DFT results

| formula | space group | system | functional | electron effective mass [m_e] |
|---|---|---|---|---|
| cubic Sc₃InN₄ | No. 215 | +1% biaxial strain in the (111) plane, other dimensions held | DFT-PBE | 0.31 |
| orthorhombic GeSiO₄ | No. 69 | at 16 GPa | DFT-PBEsol | 0.62 |
| tetragonal LiInTe₂ | No. 115 | - | DFT-PBE | 0.13 |
| orthorhombic ZrSi₂O₆ | No. 21 | at 3 GPa | DFT (LDA) | 0.55 |